Calculated properties

Q: What does MS2 give for ScBiAl2O6 in R3 (remark: doubtful: it includes the strain energy of another functional's geometry)?
A: The BiAlO3–ScAlO3 mixing energy (R3c endmembers as reference) is 40.40 meV atom⁻¹.